DFT (r2SCAN) predicts that an O atom (neighbours Zn at 1.95 Å (which has 4 O), Zn at 1.98 Å (4 O), Zn at 2.03 Å (4 O), Zn at 2.06 Å (4 O); H at 2.18 Å; 2.18 Å from the defect) at interstitial H (charge 0; as H on metal; nearest metals Zn at 1.7 Å, Zn at 1.7 Å, Zn at 2.6 Å, Zn at 2.8 Å and Zn at 2.9 Å) in a-In-Zn-O (cation ratio In:Zn = 1:5) (remark: a learned potential made the glass; this form is never the stable one in HSE06) has an isotropic ¹⁷O hyperfine coupling of -42.5 MHz, a principal ¹⁷O hyperfine value (smallest in size) of -21.3 MHz, a principal ¹⁷O hyperfine value (middle in size) of -21.6 MHz and a principal ¹⁷O hyperfine value (largest in size) of -84.7 MHz.
HSE06 ΔSCF on r2SCAN+rVV10 geometries predicts that a Zr atom (in C9H17N2Zr; bonded to 2 N and 5 C, and to 2 O of the surface) of the adsorbed product of the step O-H* + ZrCp(NMe2)3 → O-Zr(C5H5)(NMe2)2* + HNMe2 on (0001)-oriented hexagonal La2O3 with a hydroxylated surface carrying 10.0 OH sites per nm² (coverage 0.83 per nm²) (remark: not checked against measurements; one of several forms of this termination; the surface is metastable, as it has a lower form; the product may have lower forms; a little less sure, as it converged slowly; less sure for a transition metal in a compound) has a core-level Zr 3d5/2 binding-energy shift (relative to Zr bonded to 3 N and 5 C in gaseous ZrCp(NMe2)3) of -0.94 eV.
detailed balance with unit sticking on r2SCAN+rVV10//rev-vdW-DF2 gives SiO adsorbed on Ni-terminated δ-Ni2Si(100) (axes b < a < c) (remark: the same calculation in rev-vdW-DF2 missed its lab check on binding energies) a log10 of the desorption rate constant in s⁻¹ (200 °C) of -14.0, a log10 of the desorption rate constant in s⁻¹ (300 °C) of -8.7 and a log10 of the desorption rate constant in s⁻¹ (400 °C) of -5.0.
DFT (r2SCAN) predicts that a Ga atom (neighbours O at 1.80, 1.86 and 1.87 Å; H at 1.62 Å; nearest metal In at 3.01 Å; 1.62 Å from the defect) at an O vacancy holding one H (charge +1; as H on metal; the missing O was bonded to 1 In and 2 Ga; nearest metals Ga at 1.7 Å, In at 2.2 Å, Ga at 2.4 Å, Ga at 2.7 Å and Ga at 3.5 Å) in a-In-Ga-O (cation ratio In:Ga = 3:1) (remark: not checked against measurements; a learned potential made the glass; without the cell's charged background, about 0.2 eV higher per unit of positive charge; with the core hole its sign may differ) has an initial-state Ga 1s binding-energy shift (relative to its element's mean in the defect-free film) of 0.23 eV and an initial-state Ga 1s binding-energy shift (relative to the same atom without the defect) of 0.60 eV.
DFT (r2SCAN) gives the 11 O atoms (those within 4 Å of the defect) at an O vacancy holding one H (charge +1; as H on metal; the missing O was bonded to 4 In; nearest metals In at 2.1 Å, In at 2.2 Å, In at 2.3 Å, In at 2.6 Å and In at 3.5 Å) in amorphous InGaZnO_x (In/Ga/Zn molar ratio 10/1/1) (remark: not checked against measurements; a learned potential made the glass; without the cell's charged background, about 0.2 eV higher per unit of positive charge) a mean initial-state O 1s binding-energy shift (relative to the same atoms without the defect) of -0.03 eV.
scalar-relativistic r2SCAN predicts that the Cu + Y system (two neutral atoms in free space) (lowest electronic state found, spin-unrestricted) (remark: spin-contaminated, so the true ground state's may differ) has a net number of unpaired spins (2.2 Å apart) of 0.00.
harmonic transition-state theory on optB88-vdW//rev-vdW-DF2 gives the reaction C2* → 2 C* on N-terminated ε-TaN(10-11) (remark: the same calculation in rev-vdW-DF2 missed its lab check on barriers; a much lower path may exist) a log10 of the forward rate constant in s⁻¹ (200 °C) of -22.2, a log10 of the forward rate constant in s⁻¹ (300 °C) of -16.0, a log10 of the forward rate constant in s⁻¹ (400 °C) of -11.7 and a log10 of the backward rate constant in s⁻¹ (300 °C, per site at unit coverages) of -7.4.
ωB97M-V//r2SCAN+rVV10 with a CCSD(T) cluster correction predicts that the etch step H2O2(g) → H2O (near the surface, with no covalent bond to it) + O (on the site's own Ge and its neighbour Si), with the surface's Ge-Si (the named bond) parted (the first reaction of H2O2 near the Ge-Si dimer bond of (*Si)2(*SiH)GeH; Ge in place of the reacting Si atom) on Si(100)-(2×1) passivated with one H per dimer atom (two per dimer) (1.18 nm² cell) (remark: r2SCAN+rVV10 missed its lab check on barriers; another bond may react more easily) has an activation barrier (from the adsorbed state) of 1.11 eV, a transition-state energy (relative to the separated reactants) of 0.89 eV, a reverse barrier of 5.65 eV and an overall barrier (largest rise from any state to a later one) of 1.11 eV.
hybrid DFT (HSE06) gives Cl on O's site in amorphous InGaZnO4 (at an O site originally bonded to Ga at 1.90 Å, Zn at 2.13 Å, In at 2.18 Å, In at 2.25 Å) (remark: a learned potential made the glass; not checked against measurements; one site in one model; the ion has left its site, so it's more like an interstitial near a neutral vacancy; includes a lasting rearrangement of the glass) a transition level below conduction band (+1/-1) of -0.59 eV.
DFT-LDA gives an α-In2Se3-type monolayer of In2S3 at the transition state of uniform reversal with its dipole opposite to the polar form's (the polar form is taken with its fourfold metal below and sixfold above, in an applied vertical field D/ε0, positive upward, atoms held fixed) (remark: not checked against measurements) an energy relative to its polar form at -2 V/nm of 31.55 meV per 5-atom cell, an energy relative to its polar form at -1 V/nm of 29.35 meV per 5-atom cell, an energy relative to its polar form at -0.4 V/nm of 28.06 meV per 5-atom cell, an energy relative to its polar form at 0 V/nm of 27.21 meV per 5-atom cell, an energy relative to its polar form at 0.4 V/nm of 26.38 meV per 5-atom cell and an energy relative to its polar form at 1 V/nm of 25.15 meV per 5-atom cell.
HSE06 (relaxed in HSE06) predicts that N_O in amorphous In-Ga-Zn-O (In:Ga:Zn = 3:2:1) (at an O site originally bonded to Ga at 1.88 Å, Zn at 2.15 Å, In at 2.17 Å, Ga at 2.25 Å, Fermi level at the conduction band minimum, against ½N2 and ½O2) (remark: a learned potential made the glass; not checked against measurements, and a related check on crystals missed; one site in one model) has a formation energy (charge +1) of 5.74 eV, a formation energy (charge 0) of 4.50 eV and a formation energy (charge -1) of 3.31 eV.
PBE0-D3(BJ) gives the gas-phase reaction ZrCl4(CO) → ZrCl4 + CO a Zr-C distance to the leaving ligand in the reactant of 2.576 Å, a total Wiberg-Mayer bond order to the leaving ligand of 0.28, a relaxed force constant of the bond that breaks of 37 N/m, a Bader charge on the leaving ligand in the reactant of 0.01 e and an electronic dissociation energy to unrelaxed fragments of 44 kJ/mol.
PBEsol on r2SCAN geometries gives molybdenum on an aluminum site at an antiphase domain boundary lying on (110) in AlRu in Pm-3m (with a shift of 1/2[1-11], after sliding sideways from the ideal structure) (remark: not checked against measurements) a segregation energy (on the site nearest the fault plane, negative if bound) of 0.067 eV and a segregation energy (on the lowest site near the fault, negative if bound) of 0.024 eV.
hybrid DFT (HSE06) gives SnZn5La2 in Cmcm (r2SCAN structure, axes a < c < b) a ballistic conductance per area (across the (001) plane) of 0.270 ×10¹⁵ S/m², a ballistic conductance per area (across the (100) plane) of 0.346 ×10¹⁵ S/m², a ballistic conductance per area (across the (010) plane) of 0.189 ×10¹⁵ S/m², a ballistic conductance per area (across the (110) plane) of 0.338 ×10¹⁵ S/m², a ballistic conductance per area (across the (101) plane) of 0.332 ×10¹⁵ S/m² and a ballistic conductance per area (across the (011) plane) of 0.256 ×10¹⁵ S/m².
rev-vdW-DF2 gives the reaction MoCp2* + O* → Mo(Cp)* + cyclo[CH(O)CHCHCHCH]* on Mo(111) (remark: this method missed its lab check; only an estimate, as no saddle converged) an activation barrier from the separately adsorbed reactants of 2.14 eV.
HSE06 on r2SCAN geometries gives an O atom (of a hydroxyl; neighbours In at 2.12 Å (which has 6 O), In at 2.20 Å (5 O), Zn at 2.27 Å (5 O); H at 0.987 Å; 0.99 Å from the defect) at interstitial H (charge -1; as a hydroxyl; nearest metals Zn at 2.6 Å, In at 2.7 Å, In at 2.7 Å, In at 2.8 Å and Zn at 3.0 Å) in amorphous InGaZnO_x (In/Ga/Zn molar ratio 2/1/2) (remark: such values missed their lab check; a learned potential made the glass; metals trap two of the electrons, and in HSE06 such forms are almost never as stable as charge +1; includes a lasting rearrangement of the glass) a quadrupole coupling C_Q of ¹⁷O of -5.50 MHz and a field-gradient asymmetry η of 0.67.